Simulation summary

Nb3WCN3 (space group P3m1), (11-20) surface, 4.4 Å film | r2SCAN+D3(BJ)-ATM | surface energy 3.60 J/m2
BaCaGa2Si2 (space group P63/mmc, no. 194), point defect V_Ba^{0}, 36-atom host supercell, chemical potentials taken from the elemental phases | PET-MAD-S 1.6 (machine-learned potential) | formation energy 2.44 eV
SrAg6Zn6 (space group C2/m, no. 12), point defect V_Zn^{0} (site 1 of 2), 26-atom supercell | r²SCAN | mean outward shift of the defect site's first shell of neighbours 0.012 Å | largest shift of a host atom 0.253 Å
Y4InSe3 (space group I4/mmm, no. 139), (100) surface, t_film = 8.7 Å | GGA-PBEsol | surface energy 0.68 J/m2
Ca6Pd5Ag (space group Cmmm, no. 65), point defect V_Ca^{0} (next to 2 Ag, 6 Ca and 6 Pd), 36-atom host supercell, chemical potentials taken from the elemental phases | PET-OMat-S (machine-learned potential) | formation energy 1.63 eV
Zr2Nb2Pd (space group I4/mmm, no. 139), (101) surface, t_film = 6.5 Å | GGA-PBEsol | density of states within about 0.2 eV of the Fermi level 1.305 states/eV per atom
BeCdSn2As4 (space group I-4, no. 82), point defect Si_Sn (site 2 of 2), on 1 of 8 sublattice sites | MS-B86bl (remark: doubtful: it includes the strain energy of another functional's geometry) | substitution energy 0.01 eV
RhCo3 (space group Pm-3m), (311) surface, 5.4 Å film | BLYP | net magnetic moment 1.57 μB/atom
SrPt3Al2 (space group P6/mmm, no. 191), point defect Si_Al, x_Si = 25% | LAK (remark: doubtful) | density of states within about 0.4 eV of the Fermi level 0.288 states/eV per atom
Ti2WNi (space group P4/mmm, no. 123), (110) surface, t_film = 4.4 Å | TM (remark: doubtful: it includes the strain energy of another functional's geometry) | surface energy 2.65 J/m2
WCo4Al (space group P-3m1, no. 164) | r²SCAN | lattice constant a 4.694 Å | lattice constant c 7.614 Å | density 10.21 g/cm³ | mean distance to the nearest neighbour 2.439 Å | shortest distance between two atoms 2.281 Å
Mo6PtNi (space group P4/mmm, no. 123), point defect V_Ni^{0}, 32-atom host supercell, chemical potentials taken from the elemental phases | r²SCAN | formation energy 2.91 eV